| Crystal | Symmetry | System | Theory | Remark | Result |
|---|---|---|---|---|---|
| VNbO4 | I-4m2 | - | PBEsol+DMFT | - | maximum dynamically screened moment of a d shell in the paramagnetic state 1.943 Bohr magnetons; max. instantaneous d moment 2.169 Bohr magnetons |
| Ti2In2N | R-3m | (11-20) slab, film 6.2 angstroms in thickness | HSE06 | doubtful: it includes the strain energy of another functional's geometry | E_surf 1.27 J/m2 |
| HfAgCuIn | F-43m | - | r2SCAN | - | N(E) within ~0.2 eV of EF 0.322 states/eV per atom; Fermi-surface average of vF 7.552 10⁵ m/s |
| Co3Pt5 | Cmmm | neutral platinum vacancy (site 2 of 3), 32-atom supercell | r²SCAN+rVV10 | - | N(E) within ~0.4 eV of EF 0.819 states/eV per atom; spin polarization around the Fermi energy -46.57 %; total spin moment ms of the cell 33.1 Bohr magnetons; largest on-site spin moment 2.298 Bohr magnetons |
| InBNP | Cm | - | PBEsol | - | bulk modulus K 82 GPa |
| Ti3Mo2Zn | P4/mmm | - | r2SCAN | - | lattice parameter a 3.207 Å; unit-cell parameter c 9.180 Å; theoretical density 7.049 g cm⁻³; mean nearest-neighbour (NN) spacing 2.699 Å; shortest interatomic contact 2.662 Å |
| Cr4Ga | I4/m | - | HSE06 | - | calculated band gap 0.00 eV |
| Al2Si2O7 | P21/c | (010) surface, 9.3 Å film | PBEsol+D3(BJ) | - | E_vac − E_VBM 7.79 eV |
| CsRbCd2Sb2 | P4mm | indium-on-cadmium substitution, 1 of 8 replaced | PBEsol | - | N(E) within ~0.4 eV of EF 0.101 states/eV per atom |
| BaLa2Co | R3m | - | r2SCAN | - | ΔHf 0.05 eV atom⁻¹ |
| TiNi2Te3 | P21/m | - | HSE06 | - | N(E) within ~0.4 eV of EF 0.526 states/eV per atom |
| Sc4IrNi2 | R-3m | neutral hydrogen in an interstitial position, 28-atom supercell | rMS-RPBEl | - | N(E) within ~0.4 eV of EF 0.555 states/eV per atom |